First-principles data

rutile GeO₂ (No. 136), germanium-site technetium (TcGe), charge -1, spin 1, about D2h symmetry, nucleus: Ge with 6 O at 1.85 to 1.93 Å, 3.42 Å from the atom with the most spin, mean of 4 alike; DD-PBE0 on HSE06 geometries; quadrupole coupling eQVzz/h of ⁷³Ge: 11.1 MHz; net spin on the atom (in its Voronoi cell): -0.001 electrons